Q: What does ωB97X-D3(BJ) give for the reactant complex of the gas-phase oxidative addition Co(CO)3 + CH4 → CoH(CH3)(CO)3 (doublet)?
A: The ΔS(298 K, 1 bar) relative to separated reactants is -108.5 J/(mol K), the overall charge on the first reactant's atoms by Hirshfeld (stockholder) partitioning is -0.12 e and the net spin population (α − β) on the first reactant moiety is 0.95.

Task: estimate the r2SCAN result for interfacial Mo at coincident Ru(0001)/w-AlN(000-1) (N-terminated) (one impurity atom per 0.76 nm², near-coincidence match of 4:3 surface cells, in-plane rotation 30°, misfit accommodated by straining AlN 0.5% and 0.5%) (remark: not checked against measurements; an idealized interface, with no sites tried inside the AlN).
Answer: ΔE_seg^s, bulk Ru substitutional site → Ru fracture surface (negative if segregation is favored) -0.33 eV

Task: estimate the r2SCAN result for N_O point defect close to the interface of amorphous Al2O3 on amorphous InGa3Zn2O8 (1.1 Å into the amorphous InGa3Zn2O8 from interface 1, at a site bonded to 2 Ga + 1 In, Fermi level at the VBM of amorphous InGa3Zn2O8, against N2 molecules and O2 molecules) (remark: one site in one model; includes a wider rearrangement of the stack; not converged with the cell's size; not checked against measurements).
Answer: ΔE_f, charge state +3 0.60 eV, ΔE_f, charge state +2 1.69 eV and ΔE_f, charge state +1 3.18 eV

Q: What does PBEsol give for the band of the antisymmetric C-H stretch of CH3 bonded to Ru and Si (2 modes per cell) at the reacting site after the step SiHMe3 → SiMe3* + H* on clean Ru(0001) (computational cell 1.0 nm² in area) (remark: not checked against measurements; the product may have lower forms)?
A: The per-cell infrared absorption intensity for light polarized normal to the surface is 0.0 km/mol.

Q: What does HSE06+rVV10 on r2SCAN+rVV10 geometries give for 1T-SnS2 monolayer, free-standing, with adjacent upper-face and lower-face S vacancies at minimum separation and one Ca atom (remark: the same calculation in r2SCAN+rVV10 missed its lab check)?
A: The E_ads at the most favorable site, referenced to the isolated atom, positive for binding is 4.57 eV and the ΔE at the most stable site, relative to an adatom on the defect-free sheet is -0.78 eV.

Task: estimate the RPBE//rev-vdW-DF2 result for the net deposition reaction WF6 (g) + 3⁄2 CH3OH (g) -> W (s) + 3⁄2 CO (g) + 6 HF (g) (remark: this method missed its lab check, putting depositions too far uphill).
Answer: electronic contribution to the reaction energy 4.63 eV, ΔG at 200 °C with each gas at 1 bar 0.98 eV, ΔG at 300 °C with each gas at 1 bar 0.29 eV and ΔG at 400 °C with each gas at 1 bar -0.41 eV

Task: estimate the RPBE//r2SCAN+rVV10 result for the reaction O-H* + (O)2Ta(NtBu)(NEt2)* → (O)3Ta(NtBu)* + HNEt2 (later ligand exchange; following O-H* + Ta(NtBu)(NEt2)3 → O-Ta(NtBu)(NEt2)2* + HNEt2 and then O-H* + O-Ta(NtBu)(NEt2)2* → (O)2Ta(NtBu)(NEt2)* + HNEt2; the grafted Ta is bonded to two O and one OH of the surface) on hydroxylated α-phase Al2O3(0001) at 15.3 bridging OH per nm² (simulation box cross-sectional area: 1.37 nm2) (remark: not checked against measurements).
Answer: ΔE_rxn (to separated products) -0.96 eV, surface reaction energy before desorption of the gaseous product -0.43 eV and desorption energy of the gas-phase product -0.53 eV

Task: estimate the RPBE result for an isolated Bi adatom at the A-type step (square microfacet) of Re(0001).
Answer: ΔE(terrace → step foot) -0.921 eV

Q: What does r2SCAN give for MgZnO2 (Pmc21) with 6.25% of the Mg sites occupied by Nb (1.3×10²¹ cm⁻³) (neutral dopants arranged periodically in an ordered alloy, fixed undoped r2SCAN cell, without spin-orbit interaction) (remark: not checked against measurements)?
A: The band velocity at E_F normalised to the undoped value after correction for band folding by the dopant array is 0.98, the Bloch spectral weight of the unfolded band at the Fermi level E_F is 96 %, the Nb character of the band at the Fermi surface is 2.4 % and the replaced-atom character of the undoped band at the Fermi surface is 0.6 %.

Task: estimate the r2SCAN with semicore states result for a Ga atom (bonded to 6 O at 1.88 to 2.10 Å) in amorphous ternary oxide containing indium and gallium in a mole ratio of 1 to 5 (pristine, quenched model 4) (remark: such values missed their lab check; a learned potential made the glass).
Answer: quadrupole interaction constant C_Q of the ⁷¹Ga nucleus 11.4 MHz

Q: What does r2SCAN molecular dynamics give for the recoil ejection of InF from the surface of fluorinated bixbyite In2O3(111), 3.4 bridge-bonded F per nm² (12.94 eV recoil along the outward surface normal applied to InF as a unit, bridging ligands included, 3 In-O, 2 In-F and 2 F-In surface bonds, In 1.50 Å beneath the topmost atom, 1.78 nm² supercell, T = 0 K, single MD trajectory, fragment taken as the kicked atoms with any ligands carried along, less any that detached)?
A: The restoring force acting on the outgoing fragment, t = 139.3 fs is 1.56 eV/Å, the restoring force acting on the outgoing fragment, t = 178.28 fs is 1.18 eV/Å, the restoring force acting on the outgoing fragment, t = 226.28 fs is -1.37 eV/Å and the restoring force acting on the outgoing fragment, t = 289.28 fs is -2.55 eV/Å.

Q: What does r2SCAN+rVV10//rev-vdW-DF2 give for the surface reaction MoO2I2(ads) + Zn(ads) → MoO2I(ads) + ZnI(ads) on Mo(110) bearing 14.3 preadsorbed Zn per nm² (slab area 1.12 × 10⁻¹⁴ cm² per cell) (remark: the same calculation in rev-vdW-DF2 missed its lab check on clean surfaces' barriers; an adsorbed state may be short-lived; it may split as it lands; no saddle, as the path falls straight to the products)?
A: The maximum energy along the proposed reaction path, relative to the separately adsorbed reactants is 0.21 eV.